α-Al₂O₃, Hf_Al, charge 0, spin 1/2, about C3 symmetry, nucleus: Al with 6 O at 1.84 to 1.97 Å, 3.62 Å from the atom with the most spin, mean of 3 alike | HSE06 | ²⁷Al nuclear quadrupole coupling constant (NQCC) 2.40 MHz | η 0.61 | site spin magnetisation (Voronoi-cell integration) 0.001 electrons